DFT results

| formula | case | theory | remark | result |
|---|---|---|---|---|
| an O vacancy with 2 N in place of 2 O beside it near the interface of amorphous Al2O3 on bixbyite In2O3(001) | 0.0 Å into the bixbyite In2O3 from interface 1 | r²SCAN | one site in one model; one charge is only metastable; the defect moves or rebonds away from this site; includes a wider rearrangement of the stack; the same calculation in HSE06 missed its lab check | +3/0 thermodynamic transition level with respect to the VBM of bixbyite In₂O₃ 2.11 eV; +2/+1 thermodynamic transition level with respect to the VBM of bixbyite In₂O₃ 3.05 eV |
| (0001) surface of β-Si₃N₄ covered by 6.0 NH₂ and 6.0 NH per nm² | reaction N-H* + SiH3(NSi2H6) → N-SiH2(NSi2H6)* + H2 (first ligand exchange), A = 1.50 nm² per surface cell | rev-vdW-DF2//r²SCAN+rVV10 | not checked against measurements; includes a rearrangement after desorption | energy needed to release the adsorbed product into the gas phase -0.09 eV |